Simulation summary

According to RPBE//rev-vdW-DF2, the AlH(CH3)2Cl* + RuCl(CO)3* → Ru(CH3)Cl(CO)3* + AlH(CH3)Cl* step on the (100) surface of RuAl with Al termination (remark: this method puts whole depositions too far uphill) has a surface reaction energy ΔE, each adsorbate in its own cell of 0.52 eV.